First-principles data

## Cs2HgZn2Se4 in C2/m
r2SCAN+rVV10 results
electron band mass: 0.33 m_e

## MnPd2Ag in P4/mmm
r2SCAN meta-GGA results
atomic volume: 15.4 Å³ per atom

## ZnGa2Br8 in C2/m
HSE06 hybrid DFT results
calculated band gap E_g: 4.16 eV

## Rb6VP4 in P63mc
r2SCAN+rVV10 results
ρλ along the worst axis: 153 ×10⁻¹⁶ Ω m²
charge-current spin polarization P_j: -100 %

## YZrO3 in C2
r2SCAN meta-GGA results
magnetic moment per atom: 0.00 μB per atom

## ScMg2Au2 in Pmmn
r2SCAN meta-GGA results
atomic volume: 20.8 Å³ per atom

## DyIr3B2 in P6/mmm
r2SCAN meta-GGA results
mean Bader charge on dysprosium atoms: 1.72 e
mean Bader charge on iridium atoms: -0.60 e
mean Bader charge on boron atoms: 0.05 e

## LaBiAl2O6 in Imm2
r2SCAN meta-GGA results
unsigned quadrupole coupling constant (QCC) of Bi: 152 MHz
Bi NQR frequency ν_NQR (highest line): 23.3 MHz
principal EFG component V_zz at the Al site: -0.52 ×10²¹ V/m²
Al-site field-gradient asymmetry parameter: 0.16
unsigned quadrupole coupling constant (QCC) of Al: 1.84 MHz
Al NQR frequency ν_NQR (highest line): 0.548 MHz

## TlPbInF6 in Imma
r2SCAN meta-GGA results
formation energy: -2.49 eV/atom

## CeNpO2Te in I4mm
r2SCAN meta-GGA results
m* of holes parallel to the (001) plane: 14 m_e
m*_h,∥c: 5.3 m_e

## Cu6MnTaS8 in P-4m2
r2SCAN meta-GGA results
avg. Bader vol. (Cu): 13.8 Å3
avg. Bader vol. (Mn): 9.7 Å3
avg. Bader vol. (Ta): 12.9 Å3
avg. Bader vol. (S): 27.2 Å3

## K3Sr2NpS6 in C2/m
r2SCAN+rVV10 results
K 3p orbital occupancy per atom: 6.0
mean energy of the filled potassium 3p states measured from the valence band edge: -13.03 eV
Np 6d orbital occupancy per atom: 2.6
Np 5f orbital occupancy per atom: 3.9
mean energy of the filled neptunium 5f states measured from the valence band edge: -0.99 eV
S 3p orbital occupancy per atom: 5.0

## Sr2RuGa2 in C2/m
r2SCAN meta-GGA results
imaginary part of the dielectric constant due to interband transitions at 0.5 eV: 46
imaginary part of the dielectric constant due to interband transitions at 0.75 eV: 31
imaginary part of the dielectric constant due to interband transitions at 1 eV: 24
imaginary part of the dielectric constant due to interband transitions at 1.25 eV: 22
imaginary part of the dielectric constant due to interband transitions at 1.5 eV: 18
imaginary part of the dielectric constant due to interband transitions at 2 eV: 15

## Ti2AgIn4 in I4/mmm
r2SCAN meta-GGA results
magnetic moment per atom: 0.00 μB per atom

## Y2Rh3PtGa4 in P-4m2
r2SCAN meta-GGA results
wavelength at the reflectance minimum: 570 nm
minimum reflectance of the dip: 49 %

## Ag2PbNpBr8 in P-1, Np-237 Mossbauer data
r2SCAN meta-GGA results
chemical isomer shift of neptunium with respect to NpAl2: -1 mm/s

## Ni2RhPt in I-4m2
r2SCAN meta-GGA results
saturation magnetisation μ_0M_s: 0.69 T
Fermi-level spin polarization: -70 %

## NiFeGaO4 in P4_122
r2SCAN+U results
electron effective mass in the ab plane: 9.3 m_e
electron effective mass along [001]: 5.3 m_e

## La2YSbO7 in Imma
r2SCAN meta-GGA results
∂E_g/∂p: 37.4 meV/GPa
calculated bandgap volume deformation potential α_V: -5.81 eV
calculated logarithmic volume derivative of the minimum direct bandgap: -5.40 eV
bulk modulus B: 155 GPa

## NiScInTe3 in Cmcm
r2SCAN+rVV10 results
Fermi-level DOS projected onto Ni 3d orbitals (per eV per Ni atom): 0.98
Fermi-level DOS projected onto Sc 3d orbitals (per eV per Sc atom): 0.33
Fermi-level DOS projected onto In 5s orbitals (per eV per In atom): 0.19
Fermi-level DOS projected onto In 5p orbitals (per eV per In atom): 0.055
Fermi-level DOS projected onto Te 5s orbitals (per eV per Te atom): 0.009
Fermi-level DOS projected onto Te 5p orbitals (per eV per Te atom): 0.35

## LaSe2F in Cm
r2SCAN meta-GGA results
F 2p orbital occupancy per atom: 5.4
mean energy of the filled fluorine 2p states measured from the valence band edge: -6.05 eV

## MgRhPtGa in F-43m
r2SCAN meta-GGA results
absorption cross section per unit volume of a small sphere in water from 400 to 700 nm: 19 μm²/μm³
absorption cross section per unit volume of a small sphere in water from 700 to 1350 nm: 7.0 μm²/μm³

## Cu2O(SO4) in C2/m
r2SCAN meta-GGA results
remark: elastically unstable
elastic stiffness C11: 121 GPa
elastic stiffness C12: 65.7 GPa
elastic stiffness C13: 79.4 GPa
elastic stiffness C22: 135 GPa
elastic stiffness C23: 74.2 GPa
elastic stiffness C33: 186 GPa

## Rh2CrSb in I4/mmm
r2SCAN meta-GGA results
reflectivity at 450 nm: 52 %
reflectivity at 550 nm: 59 %
reflectivity at 633 nm: 61 %
reflectivity at 650 nm: 61 %